First-principles data

Calculations on C4H12Br4FeAs [F-43m, #216] ([001], [110] shear strain component = +4.5%) with TASK yield a maximum site-projected spin moment of 3.992 μ_B.